DFT results

r2SCAN+SOC gives the (010) surface of WIrRh (space group P21/m) (6.5 Å film) (remark: doubtful: it includes the strain energy of another functional's geometry) a surface energy γ of 2.79 J m-2.
PBEsol predicts that a NbW2Mo(110) slab (space group F-43m) (4.5 Å thick film) has a surface energy γ of 3.14 J m-2.